DFT results

r2SCAN ΔSCF on r2SCAN+rVV10 geometries run on clean Co(0001), surface Co atom (bonded to 9 Co, and to Cl of the adsorbate; 0.1 Å above the adsorbate-free surface's top heavy atom; one of 7 alike) beside the adsorbed product of the step MoOCl4 → MoOCl3* + Cl*, θ = 1.19 nm⁻² (remark: its lab check passed, but had no case like this; its calibration, in a metal, may not carry over; the product may have lower forms; about the mean of a spin-split line) finished: EB(Co 2p3/2) (EF = 0, calibrated to one experimental line) = 778.25 eV
RPBE ΔSCF on r2SCAN+rVV10 geometries run on adsorbate-free (111) surface of CoSi2 with Si/Co/Si as its top three atomic layers, surface Co atom (bonded to 7 Si, and to Cl of the adsorbate; 0.5 Å below the adsorbate-free surface's top heavy atom) beside reacted SiMe2Cl2 (split into C2H6ClSi (on Co) and Cl (on Co and Si)), θ = 0.91 nm⁻² (remark: its lab check passed, but had no case like this; its calibration, in a metal, may not carry over; other products may be lower) finished: EB(Co 2p3/2) (EF = 0, calibrated to one experimental line) = 778.32 eV